We ran GGA-PBEsol on Rh solute substituting for W at the edge dislocation with Burgers vector 1/2⟨111⟩ in W (space group No. 229) (b = 1/2⟨111⟩, ξ ∥ ⟨112⟩, (110) glide plane, defect repeated periodically every 7.7 Å along the line) and found that its distance of its best site from the core's centre is 0.7 Å.